| Compound | Case | Method | Remark | Energy relative to AbA BcA stacking [meV per unit cell] |
|---|---|---|---|---|
| parallel bilayer of HfS2 on H-MoTe2 in AbA CaB stacking | stacking listed bottom to top, anions in uppercase, layers strained to a common in-plane lattice constant | HSE06-D3(BJ) on r2SCAN+rVV10 geometries | not checked against measurements; sensitive to the layer spacing, which this method didn't relax | 43.75 |